First-principles data

We ran r2SCAN+D4 on the neutral Al self-interstitial in Zn<sub>13</sub>Al<sub>2</sub> [R-3m] (30-atom cell, Al-rich) and found that its defect formation energy is 0.53 eV.